DFT results

Within PBEsol ΔSCF on r2SCAN geometries, an O atom (bonded to 3 Al at 1.79 to 1.82 Å; 3.5 Å into the amorphous Al2O3 from the electrode's outer plane) in a stack of W(110)/a-Al2O3/W(110) (remark: atoms' shifts narrowly missed their lab check; one small model of the interface; the stack has a lower, rebuilt form; the shift's zero is unsure by a few tenths of an eV) is found to have an EB − ⟨EB⟩ for O 1s (average taken in amorphous Al2O3, 3–5.5 Å from the metal) of -0.56 eV, an O 1s BE shift excluding final-state screening, referenced to the mean line of the amorphous Al2O3 region 3 to 5.5 Å from the metal of -0.52 eV and an O 1s binding-energy shift due to final-state effects (reference: average line in amorphous Al2O3, 3 to 5.5 Å from the metal) of -0.04 eV.

the gas-phase dissociative electron attachment e⁻ + WCl2Br → WCl2 + Br⁻ was studied in PBE0-D3(BJ)//ωB97X-D3(BJ) (remark: not checked against measurements; a ground state's spin is unsure), where its thermodynamic energy threshold E_thr at 0 K equals 0.56 eV.

Within rev-vdW-DF2, scission of surface-bound CCHC(C)O into surface-bound CHC and CCO on Ru(10-11) (remark: this method missed its lab check) is found to have a barrier height from the adsorbed reactant to the transition state of 0.76 eV.

Within PBEsol (partly with r2SCAN force constants) + T-matrix and Boltzmann transport, a vacancy on N's site in beta-Si3N4 (P63/m) (6h N site, charge +1, no free-carrier scattering, 1e20 defects/cm³, 300 K, relaxation-time approximation) (remark: the same calculation in r2SCAN missed its lab check on dopants that give free carriers; the defect's scattering is probably a little low; this method makes the pure crystal's conductivity far too high; a lower structure may have been missed; this charge state may not be the stable one) is found to have a vibrational frequency below which modes carry 50% of the phonon heat flux of 4.0 THz and a MFP below which phonons contribute 50% of the lattice thermal conductivity of 88 nm.

Within r2SCAN with HSE06 band edges, the Y_Hf defect in HfO2 (P4_2/nmc, tetragonal) (remark: a further charge may be stable; this method missed its lab check) is found to have an only stable charge state q of -1 e.

Within HSE06 on r2SCAN+rVV10 geometries, monoclinic (P21/c) HfO2 with Ce on 6.25% of the cation sites (clamped to the polar phase's (111) plane at +1% biaxial strain, in its own lowest orientation, one quasi-random Hf30Ce2O64 cell) (remark: not checked against measurements; the monoclinic phase is strongly distorted) is found to have an offset of the highest occupied level from that of the polar Pca2_1 film, aligned at the anions of -0.20 eV and a lowest unoccupied level relative to that of the polar Pca21 film, aligned at the anions of -0.12 eV.

a pair of neutral He and Re atoms in vacuum (lowest electronic state found, relative to the separate atoms) was studied in scalar-relativistic CCSD(T) (remark: not checked against measurements), where its V(r = 0.125 Å) equals 6317.6 eV, its V(r = 0.15 Å) equals 4512.7 eV, its V(r = 0.2 Å) equals 2499.1 eV, its V(r = 0.25 Å) equals 1516.2 eV, its V(r = 0.3 Å) equals 990.8 eV and its V(r = 0.35 Å) equals 680.4 eV.

Within r2SCAN, a Ga atom (bonded to 4 O at 1.81 to 1.88 Å) (the higher in coupling of 2 such) in a-InGaO (In:Ga = 2:1) (defect-free, quenched sample 2) (remark: such values missed their lab check; a learned potential made the glass) is found to have a ⁷¹Ga quadrupolar coupling constant C_Q of 30.5 MHz and an EFG asymmetry parameter η of 0.26.

polar orthorhombic (Pca21) ZrO2 with Ge on 6.25% of the cation sites ((001) film at -1% biaxial strain, one quasi-random Zr30Ge2O64 cell, uniform polarization reversal through the tetragonal structure) was studied in HSE06 on r2SCAN+rVV10 geometries (remark: not checked against measurements), where its energy barrier for polarization reversal equals 21.4 meV per formula unit.

the gas-phase reaction Zr(OMe)3(OtBu) → Zr(OH)(OMe)3 + Me2C=CH2 was studied in transition-state theory on ωB97M-V//PBE0-D3(BJ) (remark: not checked against measurements), where its log10 k∞ (s⁻¹) at 200 °C equals -14.9, its log10 k∞ (s⁻¹) at 300 °C equals -9.9 and its log10 k∞ (s⁻¹) at 400 °C equals -6.4.

An O atom (bonded to 2 In and 1 Zn; 3.13 Å from the defect) at an O vacancy holding one H (charge +1; as H on metal; the missing O was bonded to 2 Ga and 1 Zn; nearest metals Ga at 1.8 Å, Zn at 1.9 Å, Ga at 2.6 Å, Ga at 2.7 Å and Ga at 3.7 Å) in amorphous In-Ga-Zn-O (In:Ga:Zn = 2:1:1) was studied in r2SCAN (remark: such values missed their lab check; a learned potential made the glass), where its ¹⁷O quadrupolar coupling constant C_Q equals 4.34 MHz and its EFG asymmetry parameter η equals 0.54.

An In atom (bonded to 4 O; 3.69 Å from the defect) at an O vacancy holding one H (charge +1; as H on metal; the missing O was bonded to 1 In and 2 Zn; nearest metals Zn at 1.5 Å, Zn at 1.6 Å, In at 2.5 Å, Ga at 2.9 Å and Zn at 3.4 Å) in low-density a-InGaZnO4 (ρ = 5.53 g/cm³) was studied in HSE06 on r2SCAN geometries (remark: such values missed their lab check, which had only other elements; a learned potential made the glass), where its C_Q(¹¹⁵In) equals -221 MHz.

Within r2SCAN-D4/SMD//B3LYP-D4, the wet-etch step in which H2SO4 in water breaks the Hf-O bond of the HfO2 cluster model Hf(OH)3-OHf(OH)3 (3 further explicit waters, etchant at 1 mol/L, its parts already together, a path on which the metal first binds the new group) (remark: this method missed its lab check; the metal has fewer neighbors than in many solids, so may react far more easily than its film; the metal may hold too few waters; ωB97M-V's barriers on metals are below measured ones; forms with a further bridge, which can be much lower, were left out) is found to have an activation free energy at 25 °C (largest rise from the reactants or any earlier minimum) of 52.3 kJ/mol and a log10 of the Eyring rate constant per bond (s⁻¹) at 25 °C and 1 M preassociated etchant of 3.6.

The reaction O-H* + TiBr4 → O-TiBr3* + HBr at a full inhibitor layer of (dimethylamino)trimethylsilane (bound by SiMe3(NMe2) + H* → SiC3H9* + C2H7N; 0.7 per nm²) on methylated amorphous SiO2 (a model of SiOCH), with 2.8 Si-CH3 and 1.4 OH per nm² (1.45 nm² cell) was studied in ωB97M-V//r2SCAN+rVV10 (remark: not checked against measurements; one patch of a glass that a learned potential made; the slab may have a lower form), where its ΔETS (vs. separated reactants) equals 0.55 eV, its energy barrier with respect to the adsorbed state equals 1.12 eV, its transition-state destabilization by the inhibitor (positive if raised), inhibited minus uninhibited surface at their respective best sites equals 0.50 eV, its reaction energy with the products still adsorbed, referenced to the separated reactants equals -0.19 eV and its overall reaction energy, separated reactants to separated products equals 0.25 eV.

The Se_O defect in ZnO (charge +1, spin 1/2, about C1 symmetry, nucleus: O with 4 Zn at 1.93 to 2.02 Å, 3.21 Å from the atom with the most spin) was studied in HSE06, where its ¹⁷O hyperfine coupling (Axx + Ayy + Azz)/3 equals -15.6 MHz, its ¹⁷O anisotropic HFCC A_aniso (A∥ = A_iso + 2A_aniso) equals -14.5 MHz, its ¹⁷O quadrupolar coupling constant CQ equals -1.13 MHz, its EFG asymmetry parameter η equals 0.74, its net spin within the atom's Voronoi cell equals 0.086 electrons and its s-projected spin magnetization within the atom's PAW sphere equals 0.003 electrons.

A top Fe atom (originally bonded to 5 O) carrying 3 acac (the surface has 3 H on its O atoms) on bare (01-12) surface of α-Fe2O3 (1.35 nm² cell) was studied in r2SCAN+rVV10 (remark: a state may be metastable; crowded by its periodic images), where its Bader charge of the Fe atom equals 1.90 e, its total Bader charge on the ligands equals -2.06 e, its outward displacement of the Fe atom equals 1.30 Å, its d_min(Fe–surface) equals 1.98 Å and its no. of Fe-surface bonds left equals 3.

Within r2SCAN+rVV10, a free-standing (10-10) film of 6 cation layers cut from wurtzite (P63mc) GaN (bare) (remark: not checked against measurements) is found to have an effective coordination number in cation layer 1 from the surface, averaged over both faces of 3.4, an effective coordination number in cation layer 2 from the surface, averaged over both faces of 4.0 and an effective coordination number in cation layer 3 from the surface, averaged over both faces of 4.0.

Within r2SCAN-D4/SMD//B3LYP-D4 with no outer waters, the aqueous conversion of [FeF2(OH)(H2O)]⁻ (distorted tetrahedral, quintet) to [FeF2(OH)]⁻ (trigonal planar, quintet) (balanced by liquid water) (remark: not checked against measurements) is found to have a ΔG°(25 °C) of -20.3 kJ/mol.

A Zn atom (neighbours O at 1.90, 1.94, 2.02 and 2.15 Å; nearest metal Zn at 2.78 Å; 1.58 Å from the defect) at an O vacancy (charge +1; the missing O was bonded to 2 Ga and 2 Zn; nearest metals Zn at 1.6 Å, Ga at 1.8 Å, Ga at 2.3 Å, Zn at 2.4 Å and Ga at 3.4 Å) in amorphous In-Ga-Zn-O (In:Ga:Zn = 1:3:2) was studied in r2SCAN (remark: a learned potential made the glass; this form is never the stable one in HSE06), where its s-projected atomic spin population (PAW sphere) equals 0.011 electrons, its spin-up minus spin-down p occupancy of the atom's PAW sphere equals 0.016 electrons and its d-projected spin population within the atomic PAW sphere equals 0.015 electrons.

Within B3LYP-D4/C-PCM, the first intermediate in the cleavage of the Si–O bond of the SiO2 cluster model Si(OSiH3)2(OCH3)-OSiH3 by HF in aqueous solution (3 further explicit waters, etchant at 1 mol/L, associative path; at this point: adduct) is found to have a length of the Si–O bond to the leaving group of 1.789 Å, a Si–F bond distance (new bond) of 1.735 Å and an angle between the newly bound group and the leaving group at the reaction center of 179 degrees.

Within LAK, Al on Hf's site in a stack of amorphous HfO2 and amorphous SiO2 between TiN(001) electrodes with 1.7 more O per nm² (2.4 Å from the electrode's outer plane at interface 1 (with the amorphous HfO2), at a site bonded to 1 N + 6 O, 8.6×10¹³ per cm²) (remark: one site in one model; not checked against measurements) is found to have a formation enthalpy at the electrode's Fermi energy, relative to fcc Al and hcp Hf metals of 1.37 eV.

A free-standing 4 nm thick (111) film of Ir (Fm-3m) (18 atomic layers, 300 K, current along [10-1]) was studied in RPBE on rescaled r2SCAN geometries (remark: not checked against measurements; a lower magnetic state may have been missed), where its ballistic-limit G/W equals 90.7 G₀/nm, its area-normalized ballistic conductance equals 1.74 ×10¹⁵ S/m², its per-area ballistic conductance ratio (G/A)/(G/A)_bulk equals 0.872 and its CRTA conductivity divided by the bulk value at identical τ equals 0.742.

the gas-phase reaction SeMeF → SeMe + F was studied in PBE0-D3(BJ), where its bond dissociation enthalpy at 298 K equals 329.5 kJ/mol and its entropy change of the reaction at 298 K and 1 bar equals 121 J/(mol K).

the reaction Ti(N(CH3)2)3Cp(g) + 2 [Al(N(CH3)2)3]2(g) → Al3Ti(s) + AlCp(g) + 15 CH3NCH2(g) + 15/2 H2(g) was studied in optB88-vdW//rev-vdW-DF2 (remark: this method missed its lab check, putting depositions too far uphill), where its ZPE-uncorrected reaction energy (electronic energies only) equals 27.21 eV, its ΔG at 200 °C with each gas at 1 bar equals 9.22 eV, its ΔG at 300 °C with each gas at 1 bar equals 6.06 eV and its ΔG at 400 °C with each gas at 1 bar equals 2.89 eV.